DFT results

Calculations on interstitially incorporated V in amorphous TiN (starting positions at the largest voids, after relaxation, mean over sites) with RPBE on r2SCAN geometries (remark: the same calculation in r2SCAN missed its lab check; a learned potential made the glass; the electronic state varies in some hops; single hops understate the barrier to diffusion) yield an activation energy of the lowest-barrier elementary jump of 1.81 eV and a solution energy at the saddle point of the lowest-barrier hop, relative to bulk V of 1.66 eV.